Calculated properties

r²SCAN+SOC predicts that WTi2VC4 in R3m has a calculated band gap of 0.00 eV.